First-principles data

a-InGaZnO (In:Ga:Zn = 2:1:2), O atom (bonded to 1 In and 2 Ga; 3.32 Å from the defect) at an O vacancy (charge +2; the missing O was bonded to 2 In, 1 Ga and 1 Zn; nearest metals Ga at 1.6 Å, Zn at 1.9 Å, In at 2.5 Å, In at 2.7 Å and In at 3.3 Å) by r2SCAN (remark: not checked against measurements; a learned potential made the glass; includes a lasting rearrangement of the glass; without the cell's charged background, about 0.2 eV higher per unit of positive charge; with the core hole its sign may differ) -> initial-state contribution to the O 1s binding energy shift from the average over O atoms in the defect-free film 0.17 eV, initial-state O 1s core-level shift (CLS) from the same atom's binding energy in the pristine structure -0.38 eV
amorphous InGaO_x (In/Ga = 1/1), O atom (bonded to 1 In and 2 Ga; 2.39 Å from the defect) at interstitial H (charge +1; as a hydroxyl; nearest metals In at 2.5 Å, Ga at 2.5 Å, Ga at 2.7 Å, Ga at 3.1 Å and Ga at 3.1 Å) by r2SCAN (remark: not checked against measurements; a learned potential made the glass; includes a lasting rearrangement of the glass; without the cell's charged background, about 0.2 eV higher per unit of positive charge; with the core hole its sign may differ) -> initial-state contribution to the O 1s binding energy shift from the average over O atoms in the defect-free film -0.36 eV, initial-state O 1s core-level shift (CLS) from the same atom's binding energy in the pristine structure -0.02 eV
amorphous GaZnO_x (Ga/Zn = 2/1), O atom (bonded to 2 Ga and 1 Zn; 3.07 Å from the defect) at an O vacancy holding one H (charge +1; as H on metal; the missing O was bonded to 3 Ga; nearest metals Ga at 1.6 Å, Ga at 2.2 Å, Ga at 2.7 Å, Zn at 3.2 Å and Ga at 3.5 Å) by r2SCAN (remark: not checked against measurements; a learned potential made the glass; without the cell's charged background, about 0.2 eV higher per unit of positive charge; with the core hole its sign may differ) -> initial-state contribution to the O 1s binding energy shift from the average over O atoms in the defect-free film 0.13 eV, initial-state O 1s core-level shift (CLS) from the same atom's binding energy in the pristine structure 0.02 eV
amorphous In-Ga-Zn oxide (In:Ga:Zn = 5:1:6), O atom (of a hydroxyl; neighbours In at 2.23 Å (which has 6 O), In at 2.30 Å (6 O), In at 2.48 Å (6 O); H at 0.974 Å; 0.97 Å from the defect) at interstitial H (charge +1; as a hydroxyl; nearest metals In at 2.6 Å, Zn at 2.7 Å, In at 2.8 Å, In at 2.8 Å and Ga at 2.9 Å) by r2SCAN (remark: not checked against measurements; a learned potential made the glass; without the cell's charged background, about 0.2 eV higher per unit of positive charge; with the core hole its sign may differ) -> initial-state contribution to the O 1s binding energy shift from the average over O atoms in the defect-free film 0.71 eV, initial-state O 1s core-level shift (CLS) from the same atom's binding energy in the pristine structure 0.94 eV
a-InGaZnO (In:Ga:Zn = 2:1:3), O atom (bonded to 1 In, 1 Ga and 2 Zn; 3.02 Å from the defect) at interstitial H (charge -1; as H on metal; nearest metals Zn at 1.7 Å, Zn at 1.9 Å, Zn at 2.5 Å, Zn at 2.8 Å and Zn at 3.1 Å) by r2SCAN (remark: not checked against measurements; a learned potential made the glass; usually not the lowest form at this charge; includes a lasting rearrangement of the glass; without the cell's charged background, about 0.2 eV higher per unit of positive charge; with the core hole its sign may differ) -> initial-state contribution to the O 1s binding energy shift from the average over O atoms in the defect-free film 0.09 eV, initial-state O 1s core-level shift (CLS) from the same atom's binding energy in the pristine structure -0.04 eV
amorphous GaZnO_x (Ga/Zn = 1/5), O atom (bonded to 4 Zn; 3.55 Å from the defect) at interstitial H (charge +1; as a hydroxyl; nearest metals Zn at 2.4 Å, Zn at 2.5 Å, Zn at 2.5 Å, Zn at 2.6 Å and Zn at 2.8 Å) by r2SCAN (remark: not checked against measurements; a learned potential made the glass; includes a lasting rearrangement of the glass; without the cell's charged background, about 0.2 eV higher per unit of positive charge; with the core hole its sign may differ) -> initial-state contribution to the O 1s binding energy shift from the average over O atoms in the defect-free film 0.15 eV, initial-state O 1s core-level shift (CLS) from the same atom's binding energy in the pristine structure 0.00 eV
Ga2O3 in the amorphous state, O atom (bonded to 3 Ga; 3.91 Å from the defect) at interstitial H (charge -1; as a hydroxyl; nearest metals Ga at 2.4 Å, Ga at 2.6 Å, Ga at 3.0 Å, Ga at 3.4 Å and Ga at 3.4 Å) by r2SCAN (remark: not checked against measurements; a learned potential made the glass; metals trap two of the electrons; includes a lasting rearrangement of the glass; without the cell's charged background, about 0.2 eV higher per unit of positive charge; with the core hole its sign may differ) -> initial-state contribution to the O 1s binding energy shift from the average over O atoms in the defect-free film 0.43 eV, initial-state O 1s core-level shift (CLS) from the same atom's binding energy in the pristine structure -0.17 eV
amorphous InZnO_x (In/Zn = 1/1), O atom (bonded to 1 In and 2 Zn; 3.41 Å from the defect) at an O vacancy with one H 2.0 Å away (charge -1; as H on metal; the missing O was bonded to 1 In and 3 Zn; the metals nearest to the vacant site are In at 1.6 Å, Zn at 1.9 Å, Zn at 2.1 Å, Zn at 2.6 Å and Zn at 3.3 Å) by r2SCAN (remark: not checked against measurements; a learned potential made the glass; it may ionize in a larger cell; metals trap two of the electrons, and in HSE06 such forms are almost never as stable as charge +1; without the cell's charged background, about 0.2 eV higher per unit of positive charge; with the core hole its sign may differ) -> initial-state contribution to the O 1s binding energy shift from the average over O atoms in the defect-free film -0.59 eV, initial-state O 1s core-level shift (CLS) from the same atom's binding energy in the pristine structure -0.12 eV
amorphous InGaO_x (In/Ga = 1/5), O atom (bonded to 3 Ga; 3.35 Å from the defect) at interstitial H (charge +1; as a hydroxyl; nearest metals Ga at 2.3 Å, Ga at 2.5 Å, In at 2.8 Å, Ga at 2.8 Å and In at 3.3 Å) by r2SCAN (remark: not checked against measurements; a learned potential made the glass; includes a lasting rearrangement of the glass; without the cell's charged background, about 0.2 eV higher per unit of positive charge; with the core hole its sign may differ) -> initial-state contribution to the O 1s binding energy shift from the average over O atoms in the defect-free film -0.39 eV, initial-state O 1s core-level shift (CLS) from the same atom's binding energy in the pristine structure -0.05 eV
amorphous In-Ga-Zn oxide (In:Ga:Zn = 1:1:4), O atom (neighbours Zn at 1.95 Å (which has 4 O), In at 2.12 Å (4 O), In at 2.15 Å (4 O), Zn at 2.26 Å (4 O); 2.56 Å from the defect) at an O vacancy (charge 0; the missing O was bonded to 1 In, 1 Ga and 2 Zn; nearest metals Ga at 1.6 Å, Zn at 1.7 Å, In at 2.1 Å, Zn at 2.6 Å and Ga at 3.3 Å) by r2SCAN (remark: not checked against measurements; a learned potential made the glass; with the core hole its sign may differ) -> initial-state contribution to the O 1s binding energy shift from the average over O atoms in the defect-free film 1.08 eV, initial-state O 1s core-level shift (CLS) from the same atom's binding energy in the pristine structure 0.29 eV
a-InGaZnO (In:Ga:Zn = 1:3:2), O atom (bonded to 1 In and 3 Zn; to 1 In and 2 Zn without the defect; 2.97 Å from the defect) at interstitial H (charge -1; as a hydroxyl; nearest metals Ga at 2.4 Å, Ga at 2.7 Å, Ga at 2.7 Å, In at 2.7 Å and In at 2.8 Å) by r2SCAN (remark: not checked against measurements; a learned potential made the glass; metals trap two of the electrons, and in HSE06 such forms are almost never as stable as charge +1; without the cell's charged background, about 0.2 eV higher per unit of positive charge; with the core hole its sign may differ) -> initial-state contribution to the O 1s binding energy shift from the average over O atoms in the defect-free film -0.06 eV, initial-state O 1s core-level shift (CLS) from the same atom's binding energy in the pristine structure -0.15 eV
a-InGaZnO (In:Ga:Zn = 2:3:1), O atom (bonded to 3 Ga; to 1 In and 3 Ga without the defect; 3.11 Å from the defect) at an O vacancy holding one H (charge -1; as H on metal; the missing O was bonded to 2 In, 1 Ga and 1 Zn; nearest metals In at 1.7 Å, Zn at 2.2 Å, Ga at 2.3 Å, In at 3.1 Å and Ga at 3.4 Å) by r2SCAN (remark: not checked against measurements; a learned potential made the glass; it may ionize in a larger cell; metals trap two of the electrons, and in HSE06 such forms are almost never as stable as charge +1; without the cell's charged background, about 0.2 eV higher per unit of positive charge; with the core hole its sign may differ) -> initial-state contribution to the O 1s binding energy shift from the average over O atoms in the defect-free film 0.71 eV, initial-state O 1s core-level shift (CLS) from the same atom's binding energy in the pristine structure -0.09 eV
amorphous Ga-Zn oxide (Ga:Zn = 1:1), O atom (bonded to 1 Ga and 2 Zn; 3.44 Å from the defect) at an O vacancy holding one H (charge +1; as H on metal; the missing O was bonded to 1 Ga and 3 Zn; nearest metals Zn at 1.9 Å, Zn at 1.9 Å, Ga at 2.0 Å, Zn at 2.4 Å and Zn at 3.7 Å) by r2SCAN (remark: not checked against measurements; a learned potential made the glass; without the cell's charged background, about 0.2 eV higher per unit of positive charge; with the core hole its sign may differ) -> initial-state contribution to the O 1s binding energy shift from the average over O atoms in the defect-free film -0.30 eV, initial-state O 1s core-level shift (CLS) from the same atom's binding energy in the pristine structure 0.19 eV
a-InGaZnO (In:Ga:Zn = 3:1:2), O atom (bonded to 2 In and 2 Zn; 2.79 Å from the defect) at interstitial H (charge -1; as H on metal; nearest metals Zn at 1.6 Å, Zn at 1.8 Å, Zn at 3.0 Å, Zn at 3.6 Å and Ga at 3.7 Å) by r2SCAN (remark: not checked against measurements; a learned potential made the glass; usually not the lowest form at this charge; includes a lasting rearrangement of the glass; without the cell's charged background, about 0.2 eV higher per unit of positive charge; with the core hole its sign may differ) -> initial-state contribution to the O 1s binding energy shift from the average over O atoms in the defect-free film -0.17 eV, initial-state O 1s core-level shift (CLS) from the same atom's binding energy in the pristine structure -0.21 eV
amorphous In-Ga-Zn oxide (In:Ga:Zn = 3:2:1), O atom (bonded to 3 In; to 4 In without the defect; 3.19 Å from the defect) at interstitial H (charge -1; as H on metal; nearest metals In at 1.8 Å, In at 1.9 Å, Zn at 3.0 Å, In at 3.2 Å and Ga at 3.2 Å) by r2SCAN (remark: not checked against measurements; a learned potential made the glass; usually not the lowest form at this charge; includes a lasting rearrangement of the glass; without the cell's charged background, about 0.2 eV higher per unit of positive charge; with the core hole its sign may differ) -> initial-state contribution to the O 1s binding energy shift from the average over O atoms in the defect-free film -0.13 eV, initial-state O 1s core-level shift (CLS) from the same atom's binding energy in the pristine structure 0.11 eV
amorphous InZnO_x (In/Zn = 1/5), O atom (bonded to 3 In and 1 Zn; 3.56 Å from the defect) at an O vacancy with one H 3.5 Å away (charge -1; as H on metal; the missing O was bonded to 1 In and 3 Zn; the metals nearest to the vacant site are In at 1.6 Å, Zn at 1.9 Å, Zn at 2.6 Å, Zn at 2.6 Å and Zn at 3.0 Å) by r2SCAN (remark: not checked against measurements; a learned potential made the glass; metals trap two of the electrons, and in HSE06 such forms are almost never as stable as charge +1; includes a lasting rearrangement of the glass; without the cell's charged background, about 0.2 eV higher per unit of positive charge; with the core hole its sign may differ) -> initial-state contribution to the O 1s binding energy shift from the average over O atoms in the defect-free film -0.23 eV, initial-state O 1s core-level shift (CLS) from the same atom's binding energy in the pristine structure -0.38 eV